Computed values

DFT (PBE) predicts that Sn$_2$GeSiO$_8$ (P2/m) (remark: doubtful: the cell and its end members may not have kept one structure) has a mixing energy relative to Ge$_3$SiO$_8$ and Sn$_3$SiO$_8$ in the P2/m structure of 25.31 meV per atom.